Simulation summary

At the HSE level, ordered Si<sub>0.5</sub>Ge<sub>0.5</sub>O<sub>2</sub> (space group I-4) shows a unit-cell parameter a of 5.042 angstrom, a unit cell dimension c of 7.470 angstrom, a mass density of 2.881 g/cm^3, a mean nearest-neighbor separation of 1.636 angstrom, a shortest center-to-vertex distance in the Ge coordination polyhedron of 1.728 angstrom and a longest Ge bond length in the first coordination shell of 1.728 angstrom.
At the GGA-PBEsol level, Co<sub>2</sub>AgAl<sub>4</sub> (space group R-3m) (non-spin-polarized) shows a unit-cell parameter a of 2.780 angstrom, a unit cell dimension c of 43.02 angstrom, a mass density of 5.771 g/cm^3 and a mean nearest-neighbor separation of 2.474 angstrom.
According to GGA-PBEsol, copper manganite (space group Fd-3m) (spin-parallel state) has a unit-cell parameter a of 8.137 angstrom, a mass density of 5.854 g/cm^3 and a mean nearest-neighbor separation of 1.935 angstrom. In experiments on CuMn2O4 (Fd-3m), the density is 5270 kg/m³. In experiments on CuMn2O4 (fcc, Fd-3m), a = 8.33 Å.
At the r²SCAN level, TaNbPtCo<sub>3</sub> (space group R3m) shows a unit-cell parameter a of 4.770 angstrom.
According to r²SCAN, bismuth selenide (space group P31c) has a unit-cell parameter a of 9.762 angstrom, a unit cell dimension c of 7.468 angstrom, a mass density of 7.058 g/cm^3, a mean nearest-neighbor separation of 2.702 angstrom, a shortest center-to-vertex distance in the Se coordination polyhedron of 2.674 angstrom and a longest Se bond length in the first coordination shell of 3.076 angstrom. When Bi2Se3 (paraguanajuatite, R-3m) is measured, the density is 7.68 g/cm³ (single crystal).
At the r²SCAN level, In<sub>4</sub>B<sub>3</sub>P<sub>7</sub> (space group Imm2) (pressurized to 3 GPa) shows a unit-cell parameter a of 3.619 angstrom, a b-axis lattice constant of 25.43 angstrom, a unit cell dimension c of 5.518 angstrom, a mass density of 4.634 g/cm^3, a mean nearest-neighbor separation of 2.151 angstrom and a shortest center-to-vertex distance in the P coordination polyhedron of 1.974 angstrom.
At the r²SCAN level, Rh<sub>2</sub>Cu<sub>3</sub> (space group R-3m) shows a unit-cell parameter a of 2.630 angstrom, a unit cell dimension c of 31.46 angstrom, a mass density of 10.48 g/cm^3 and a mean nearest-neighbor separation of 2.558 angstrom.
At the GGA-PBEsol level, Co<sub>3</sub>Si (space group Cmcm) shows a unit-cell parameter a of 6.193 angstrom, a b-axis lattice constant of 7.331 angstrom, a unit cell dimension c of 3.641 angstrom, a mass density of 8.232 g/cm^3 and a mean nearest-neighbor separation of 2.312 angstrom.
At the r2SCAN+rVV10 level, O1-nickel dioxide (relaxed from P-3m1) shows a unit-cell parameter a of 2.779 angstrom, a unit cell dimension c of 4.299 angstrom, a mass density of 5.236 g/cm^3, a mean nearest-neighbor separation of 1.861 angstrom and a shortest Ni–X distance (X any atom) of 1.861 angstrom.
At the GGA-PBEsol level, MnIrNiAl (space group Pmmm) shows a unit-cell parameter a of 3.204 angstrom, a b-axis lattice constant of 3.954 angstrom, a unit cell dimension c of 4.023 angstrom, a mass density of 10.84 g/cm^3 and a mean nearest-neighbor separation of 2.544 angstrom.
At the HSE level, FeSeO (space group P2<sub>1</sub>/c) (pressurized to 20 GPa) shows a unit-cell parameter a of 5.159 angstrom, a b-axis lattice constant of 5.057 angstrom, a unit cell dimension c of 5.174 angstrom, a mass density of 7.652 g/cm^3, a mean nearest-neighbor separation of 1.876 angstrom and a shortest center-to-vertex distance in the O coordination polyhedron of 1.824 angstrom.
At the r²SCAN level, HfZrTiRuN<sub>4</sub> (space group P2/m) shows a unit-cell parameter a of 5.202 angstrom, a b-axis lattice constant of 3.210 angstrom, a unit cell dimension c of 5.510 angstrom, a mass density of 9.157 g/cm^3, a mean nearest-neighbor separation of 2.195 angstrom and a ∠(a, c) of the conventional cell of 110.7 deg.
According to r²SCAN, Mg<sub>2</sub>GeSiO<sub>6</sub> (space group Cc) (uniaxially strained by +2.4% along [001]) has a unit-cell parameter a of 9.526 angstrom, a b-axis lattice constant of 8.839 angstrom, a unit cell dimension c of 5.197 angstrom, a mass density of 3.822 g/cm^3, a mean nearest-neighbor separation of 1.750 angstrom and a shortest center-to-vertex distance in the Mg coordination polyhedron of 2.007 angstrom.
At the HSE level, SrPtF<sub>6</sub> (space group Fm-3m) shows a unit-cell parameter a of 8.676 angstrom, a mass density of 4.034 g/cm^3, a mean nearest-neighbor separation of 1.992 angstrom, a shortest center-to-vertex distance in the Sr coordination polyhedron of 2.405 angstrom and a longest Sr bond length in the first coordination shell of 2.405 angstrom.
According to HSE, In4Al3Sb7 (space group R3m) (+3% biaxial strain in the (0001) plane) has a unit-cell parameter a of 4.649 angstrom, a unit cell dimension c of 76.30 angstrom, a mass density of 4.857 g/cm^3, a mean nearest-neighbor separation of 2.764 angstrom, a shortest center-to-vertex distance in the In coordination polyhedron of 2.831 angstrom and a longest In bond length in the first coordination shell of 2.843 angstrom.
At the r²SCAN level, La2NiCuSi4 (space group Amm2) (-2.4% biaxial strain in the (001) plane) shows a unit-cell parameter a of 4.003 angstrom, a b-axis lattice constant of 4.148 angstrom, a unit cell dimension c of 17.16 angstrom, a mass density of 5.973 g/cm^3, a mean nearest-neighbor separation of 2.544 angstrom and a shortest center-to-vertex distance in the Cu coordination polyhedron of 2.404 angstrom.
According to r²SCAN, Zr7C3N4 (space group R-3m) (-1.5% uniaxial strain along [11-20]) has a unit-cell parameter a of 3.282 angstrom, a unit cell dimension c of 56.43 angstrom, a mass density of 6.977 g/cm^3, a mean nearest-neighbor separation of 2.287 angstrom, a shortest center-to-vertex distance in the C coordination polyhedron of 2.278 angstrom and a longest C bond length in the first coordination shell of 2.360 angstrom.
According to HSE06+D3, SeO2 (space group P212121) has a unit-cell parameter a of 4.328 angstrom, a b-axis lattice constant of 5.225 angstrom, a unit cell dimension c of 8.029 angstrom, a mass density of 4.059 g/cm^3, a mean nearest-neighbor separation of 1.669 angstrom and a shortest center-to-vertex distance in the O coordination polyhedron of 1.615 angstrom. When SeO2 (selenolite, P42/mbc) is measured, the density is 4.16 g/cm³ (calculated from X-ray cell).
According to HSE, RhC<sub>6</sub>N<sub>6</sub>H<sub>3</sub> (space group P-31m) (biaxially strained by +2.4% in the (0001) plane) has a unit-cell parameter a of 6.874 angstrom, a unit cell dimension c of 5.498 angstrom, a mass density of 1.934 g/cm^3, a mean nearest-neighbor separation of 1.224 angstrom, a shortest center-to-vertex distance in the C coordination polyhedron of 1.149 angstrom and a longest C bond length in the first coordination shell of 1.149 angstrom. In experiments on unstrained RhC6N6H3 (trigonal, P-31m), a = 6.56, c = 5.89 Å.
At the r²SCAN level, Sc<sub>2</sub>InGa<sub>2</sub>N<sub>5</sub> (space group I4mm) shows a unit-cell parameter a of 3.174 angstrom, a unit cell dimension c of 21.84 angstrom, a mass density of 6.251 g/cm^3 and a mean nearest-neighbor separation of 2.105 angstrom.
According to HSE, wolframite-type NiMoO4 (space group P2/c) (at 10 GPa) has a unit-cell parameter a of 4.512 angstrom, a b-axis lattice constant of 5.582 angstrom, a unit cell dimension c of 4.787 angstrom, a mass density of 6.024 g/cm^3, a mean nearest-neighbor separation of 1.835 angstrom and a shortest center-to-vertex distance in the Mo coordination polyhedron of 1.764 angstrom.
At the r²SCAN level, PtRhNiAl<sub>3</sub> (space group P4mm) (uniaxially strained by +1.2% along [110]) shows a unit-cell parameter a of 2.960 angstrom, a unit cell dimension c of 9.024 angstrom, a mass density of 9.190 g/cm^3, a mean nearest-neighbor separation of 2.541 angstrom, a shortest center-to-vertex distance in the Pt coordination polyhedron of 2.633 angstrom and a longest Pt bond length in the first coordination shell of 3.095 angstrom.
At the GGA-PBEsol level, wurtzite GeC (space group P63mc) (-0.75% biaxial strain in the (0001) plane) shows a unit-cell parameter a of 3.193 angstrom, a unit cell dimension c of 5.303 angstrom, a mass density of 6.003 g/cm^3, a mean nearest-neighbor separation of 1.962 angstrom, a shortest center-to-vertex distance in the C coordination polyhedron of 1.962 angstrom and a longest C bond length in the first coordination shell of 1.982 angstrom.
According to r²SCAN, monoclinic Cu2HgSnSSe3 (space group Cm, monoclinic) has a unit-cell parameter a of 8.193 angstrom, a b-axis lattice constant of 8.203 angstrom, a unit cell dimension c of 6.981 angstrom, a mass density of 6.231 g/cm^3 and a mean nearest-neighbor separation of 2.400 angstrom.